With r2SCAN+rVV10, we obtain for RbLiI2Br6 (P1) a calculated Eg (with SOC) of 0.00 eV.
Calculations on CoIr2 (Pnma) with r2SCAN yield a calculated Eg (with SOC) of 0.00 eV.
Calculations on Ca4GaBi (C2/c) with r2SCAN yield a calculated Eg (with SOC) of 0.00 eV.
With r2SCAN, we obtain for Ba2Pd4In3Bi (P-4m2) a calculated Eg (with SOC) of 0.00 eV.